Within MACE-MPA-0 (machine-learned potential), GePb2SiC3Sn [Pmm2, No. 25] is found to have an E_f of 0.78 eV atom⁻¹.

Within PBE+D3(BJ), In3AlSe4 [P3m1] is found to have a length of lattice vector a of 3.940 Å, a unit cell dimension c of 16.61 Å, a D_calc of 5.110 g/cm^3, a mean nearest-neighbour (NN) spacing of 2.607 Å and a mean nearest-neighbour (NN) distance of aluminum for a coordination number of 4 of 2.548 Å.

the diamond cubic Si (111) surface [Fd-3m, No. 227] (d_slab = 12.6 Å, hydrogen termination) was studied in PBE, where its surface formation energy with respect to the bulk and H2 molecules equals 0.093 J m⁻².

Within PBEsol, an In substitutional on Ge (In_Ge) in WGeSi [I4mm, No. 107] (site fraction 1/9) is found to have a length of lattice vector a of 3.268 Å, a unit cell dimension c of 8.094 Å, an avg. dopant–NN distance (10 neighbors) of 2.732 Å and a change in average atomic volume of 1.650 %.

Within LDA, Mg2TiGeO6 [R3, No. 146] is found to have a volume of 9.7 Å^3/atom.

Within PBEsol, Al substituting for Ni (site 4 of 4) in Fe2PtNi9 [Cmmm] (11.1% Al) is found to have a degree of spin polarisation around EF of -41.71 %.

Pt3Au [C2/c] was studied in PBEsol, where its shortest interatomic distance equals 2.755 Å.

A Hf substitutional on vanadium (Hf_V) in vanadium fluoride (VF3) [R-3c, No. 167] (Hf doping level: 25%) was studied in PBE, where its length of lattice vector a equals 5.548 Å, its unit cell dimension c equals 13.82 Å, its avg. dopant–NN distance (6 neighbors) equals 2.019 Å and its change in average atomic volume equals 13.23 %.

Within PBEsol, a B substitutional on C (B_C) in Zr2CN [R-3m, No. 166] (site fraction 1/7) is found to have a D(E) averaged from about 0.4 eV below to about 0.4 eV above EF of 0.253 states/eV per atom.

A sheet of CoSe [P4/nmm] (1 layer) was studied in PBE+D3(BJ), where its mean nearest-neighbour (NN) spacing equals 2.309 Å, its distance between the outermost atomic planes equals 2.916 Å and its length of lattice vector a equals 3.580 Å.

Within PBE, the (11-20) surface of ScInAlN3 [P3m1] (9.4 Å film) is found to have an ionisation energy of 3.99 eV.

The (11-20) surface of CuNiSeTe [R3m] (3.7 Å film) was studied in BLYP, where its work function Φ equals 4.23 eV.

Within PBE, a (10-10) film of MnBi (about 11 Å thick) is found to have a D(E) averaged from about 0.2 eV below to about 0.2 eV above EF of 0.506 states/eV per atom, a degree of spin polarisation around EF of -4.58 % and a largest local spin magnetic moment μ_spin of 3.649 μ_B.

Within PBE, the B19 TiPt (001) surface (film thickness 9.6 Å) is found to have a D(E) averaged from about 0.2 eV below to about 0.2 eV above EF of 1.095 states/eV per atom.

Within PBE, the fcc Cu (001) surface (film thickness 3.6 Å) is found to have a surface formation energy of 1.44 J m⁻². When Cu (Fm-3m) is measured, the mean surface energy is 1.65 J/m² (solid-vapor).

Within r2SCAN+D3(BJ)-ATM, Bi substituting for Se (next to 3 Mo) in WMo3S5Se3 [Pm] (1 in 6) (remark: doubtful: it includes the strain energy of another functional's geometry) is found to have a ΔE_sub of 2.19 eV.